Task: estimate the HSE result for InAl3S6 in P31.
Answer: calculated band gap 3.24 eV

In the lab, SrY2O4 (Pnma) shows a density of 5.28 g/cm³ (ceramic, 298 K, bulk density of sintered sample, 98.8% dense).
Q: What does r²SCAN give for SrY2O4 in P-6?
A: The density is 5.31 g/cm³, the energy above competing phases is 44 meV/atom and the cohesive energy is 6.64 eV/atom.

Q: What does r²SCAN give for Li3NbO3 in R3 (treated as non-magnetic)?
A: The density is 4.13 g/cm³, the cohesive energy is 5.01 eV/atom and the states at Fermi level is 0.555 per eV per atom.

Task: estimate the r²SCAN+rVV10 result for TiCu4As2P2 in P-3m1.
Answer: volume 15.4 Å³ per atom

Q: What does r²SCAN give for Cu6Ni2Al3GeS12 in I-4?
A: The net moment is 0.00 μB per atom.

When Ni2P2O7 (C2/m) is measured, the density is 4.1698 g/cm³ (β, single crystal, 853 K, X-ray density, high-temperature Weissenberg X-ray).
Task: estimate the r²SCAN+U result for Ni2P2O7 in C2/m.
Answer: density 4.18 g/cm³ and energy above competing phases 10 meV/atom

Q: What does r²SCAN give for ZrMn2CoIr4Ga2 in P4/mmm?
A: The shear modulus is 103 GPa and the Young's modulus is 267 GPa.

Q: What does DD-r²SCANH with spin-orbit coupling give for AgGaTeS in Cc?
A: The calculated band gap is 1.75 eV.